Task: estimate the SCAN+rVV10 result for a neutral Xe interstitial in Sr4AuZn3 in Pmm2 (32-atom cell).
Answer: DOS within ~0.4 eV of E_F 0.727 states/eV per atom

Task: estimate the r²SCAN+D3(BJ)-ATM result for the ordered In0.2Ga0.8P(11-20) surface in R3m (5.9 Å thick) (remark: doubtful: it includes the strain energy of another functional's geometry).
Answer: surface energy 1.0 J/m2

Q: What does r²SCAN give for Cs2AgCl in Cmcm?
A: The cell length a is 5.095 Å, the b lattice parameter is 28.14 Å, the lattice parameter c is 4.984 Å, the mass density is 3.803 g/cc, the mean distance to the closest neighbouring atom is 3.310 Å and the smallest interatomic separation is 2.870 Å.

Task: estimate the TASK result for the TiPdIn(10-10) surface in P63/mmc (16.0 Å thick).
Answer: work function Φ 4.5 eV

Q: What does HSE06 give for Pb substituting for In (12-fold site) in Rh5In6 in Immm (8.33% Pb)?
A: The DOS within ~0.4 eV of E_F is 0.315 states/eV per atom.

Q: What does HSE06 give for the (100) surface of BaRhB in P4/nmm (9.7 Å film) (remark: doubtful: it includes the strain energy of another functional's geometry)?
A: The surface energy is 1.0 J/m2.

Task: estimate the SCAN+rVV10 result for a (001) surface slab of Pd2Te (approx. thickness 12 Å, Ag instead of the outermost Pd).
Answer: work function Φ 4.0 eV

Task: estimate the revTPSS result for a sheet of Sc2SbAsSTe5 (remark: doubtful: it includes the strain energy of another functional's geometry).
Answer: ΔE_mix vs. isostructural 2D Sc2Sb2STe5 and 2D Sc2As2STe5 7.536 meV per atom

Task: estimate the r²SCAN result for Hf substituting for Gd in Gd2SnS5 in Pbam (1 in 8).
Answer: calculated width of the largest electronic gap close to E_F 0.409 eV and calculated energy gap between occupied and unoccupied states 0.000 eV

Task: estimate the LDA result for the neutral point defect V_O (next to 2 Sc) in Ba3Sc2WO9 in P-3m1 (30-atom supercell) (remark: doubtful: the moment doesn't fit the electron count, so bands are partly filled on this k-mesh).
Answer: cell spin magnetic moment 0.605 μ_B and max. atomic spin moment m_s 0.089 μ_B

Q: What does LDA give for the Co2GaGe2(0001) surface in P-3m1 (14.1 Å thick)?
A: The surface energy is 1.4 J/m2.

Q: What does PBEsol give for Rb2PoBr6 in Fm-3m?
A: The Hill-averaged Poisson ratio is 0.287, the aggregate compressional wave velocity V_P is 2.149 km s⁻¹, the shear sound speed (polycrystalline) is 1.173 km s⁻¹ and the Debye temperature from elastic constants is 118.9 K.